Computed values

Ti4Au4C3 in R-3m was studied in r2SCAN, where its tensile modulus equals 185 GPa.
Ti24Ta2O53 in C2 was studied in r²SCAN+U, where its tensile modulus equals 163 GPa.